Compound & Case & Theory & Remark & Result \\
\hline
a free-standing (001) film of 4 cation layers cut from polar orthorhombic (Pca21) ZrO2 & polar axis c, with 2 × (O replaced by 2 F) on each face per 27 Å² cell, faces named by its polarization as cut & HSE06 on r2SCAN+rVV10 geometries & not checked against measurements; the film left that phase as it relaxed, and what it became depends on the search & excess energy per surface area (mean of both faces, relative to the crystal and free HF and H2O at 0 K) -1.508 J/m²; energy relative to the bulk monoclinic (P21/c) phase and free HF and H2O at 0 K -565.3 meV per cation; vacuum level at the polarization's positive face minus that at its negative face 0.00 eV \\
isolated slab with 8 metal-atom layers built from bulk ferroelectric Pca21 Hf0.5Zr0.5O2 in the (101) orientation & c as the polar axis, Hf and Zr alternating plane by plane, 3 O removed from each face of the 37 Å² slab cell with 2 F added for each one & PBEsol on r2SCAN+rVV10 geometries & not checked against measurements; includes the effect of the field from its faces' net charge & excess energy per surface area (mean of both faces, relative to the crystal and free HF and H2O at 0 K) -0.751 J/m²; energy relative to the bulk monoclinic (P21/c) phase and free HF and H2O at 0 K -160.5 meV per cation; energy change from the bare film (per O replaced by 2 F, taking up HF and giving off H2O, negative if favorable) -1.978 eV \\
unsupported (101) nanosheet comprising 5 cationic layers of t-HfO2 (P42/nmc) & atomic oxygen chemisorbed as peroxide, 4 per side in each 45 Å² surface cell, axes of the 3.6 × 3.6 × 5.2 Å cell & LDA on r2SCAN+rVV10 geometries & not checked against measurements; the film left that phase as it relaxed, and what it became depends on the search & excess energy per surface area (mean of both faces, relative to the crystal and free O2 at 0 K) 1.604 J/m²; energy relative to the bulk monoclinic (P21/c) phase and free O2 at 0 K 562.1 meV per cation; energy change from the bare film (per O added as a peroxide, taking up O2, negative if favorable) 0.088 eV; magnitude of the difference between its faces' vacuum levels 0.13 eV \\